a single Au adatom at a close-packed step of Cu(100) | transition-state theory on RPBE with r2SCAN+rVV10's prefactor (remark: the same calculation in r2SCAN+rVV10 missed its lab check on barriers; the prefactor is assumed, and may be tenfold off) | single-path rate of adatom descent at the step via atomic exchange at 25 °C: 5.2 s⁻¹ | single-path rate of adatom descent at the step via atomic exchange at 100 °C: 1100 s⁻¹ | single-path rate of adatom descent at the step via atomic exchange at 250 °C: 510000 s⁻¹ | single-path rate of adatom descent at the step via atomic exchange at 400 °C: 1.5e+07 s⁻¹
single Mo adatom at a close-packed step on Mo(110) with Ni in every other edge site | transition-state theory on PBEsol (remark: the same calculation in r2SCAN+rVV10 missed its lab check on barriers; the adatom is metastable, as it's lower once it enters or rearranges the surface; the added element's arrangement is assumed; the prefactor is assumed, and may be tenfold off) | single-path rate of adatom descent at the step via atomic exchange at 25 °C: 1.8e+09 s⁻¹ | single-path rate of adatom descent at the step via atomic exchange at 100 °C: 7.4e+09 s⁻¹ | single-path rate of adatom descent at the step via atomic exchange at 250 °C: 3.8e+10 s⁻¹ | single-path rate of adatom descent at the step via atomic exchange at 400 °C: 9.2e+10 s⁻¹
one Ru adatom at the triangular-microfaceted B step of the Ir(111) surface | transition-state theory on r2SCAN+rVV10 (remark: this method missed its lab check on barriers; functionals disagree on its spin; the prefactor is assumed, and may be tenfold off) | single-path rate of adatom descent at the step via atomic exchange at 25 °C: 3900 s⁻¹ | single-path rate of adatom descent at the step via atomic exchange at 100 °C: 230000 s⁻¹ | single-path rate of adatom descent at the step via atomic exchange at 250 °C: 2.3e+07 s⁻¹ | single-path rate of adatom descent at the step via atomic exchange at 400 °C: 3e+08 s⁻¹
isolated Ru adatom at the A-type step (square microfacet) of Ru(0001), with every third edge site occupied by Ag | transition-state theory on PBEsol (remark: the same calculation in r2SCAN+rVV10 missed its lab check on barriers; the adatom is metastable, as it's lower once it enters or rearranges the surface; the added element's arrangement is assumed; the prefactor is assumed, and may be tenfold off) | single-path rate of adatom descent at the step via atomic exchange at 25 °C: 22000 s⁻¹ | single-path rate of adatom descent at the step via atomic exchange at 100 °C: 970000 s⁻¹ | single-path rate of adatom descent at the step via atomic exchange at 250 °C: 7.2e+07 s⁻¹ | single-path rate of adatom descent at the step via atomic exchange at 400 °C: 7.9e+08 s⁻¹